Simulation summary

Calculations on Zr4CP3 (Pm-3m) with MS0 (remark: doubtful: the cell and its end members may not have kept one structure) yield a mixing energy relative to ZrC and ZrP in the Fm-3m structure of 173.3 meV per atom. With LDA, we obtain for Zr2CP (P4/mmm) (remark: doubtful: it includes the strain energy of another functional's geometry) a mixing energy relative to ZrC and ZrP in the Fm-3m structure of 257.7 meV per atom.